Formula & Space group & System & Functional & Remark & Result \\
\hline
BaGdPd$_2$P$_2$ & P6$_3$/mmc, No. 194 & - & DFT (r2SCAN) & - & formation energy -1.23 eV per atom \\
V$_3$Re (211) & Fm-3m, No. 225 & - & DFT (r2SCAN) & - & work function 4.11 eV \\
Ba4Ga3Si & Amm2 & spin-orbit: if heavy & phonons alone in r2SCAN, at 300 K & - & phonon-limited resistivity at 300 K in r2SCAN, with any correction for spin-orbit coupling 314.08 μΩ cm; mean free path of electrons at 300 K in r2SCAN, with any correction for spin-orbit coupling 1.4 nm \\
diopside-type CaMgGe$_2$O$_6$ & - & - & DFT (r2SCAN) & - & lattice thermal conductivity in its best direction at 300 K by the Boltzmann equation in r2SCAN 7.41 W/(m K) \\
TaO & Pm-3m, No. 221 & - & DFT (r2SCAN) & - & density 13.17 g/cm³; energy above competing phases 23 meV/atom; cohesive energy 7.56 eV/atom; states at Fermi level 0.27 per eV per atom \\
Sr$_3$SbN & P6$_3$/mmc, No. 194 & - & a photodiode's simulation (drift-diffusion, with HSE06's gap and carriers and r2SCAN+rVV10's spectrum) & for evenly absorbed light, since the calculation absorbs none & photodiode bandwidth 4.23 GHz; saturation current density 1372.8 A/cm² \\
Zr$_3$O$_3$N$_2$ & Cmcm, No. 63 & - & r2SCAN+rVV10 & - & volume 14.2 Å³ per atom \\
ZrCo$_3$B$_2$ & P6/mmm, No. 191 & - & r2SCAN+rVV10 & - & net magnetic moment 0.00 μB per atom \\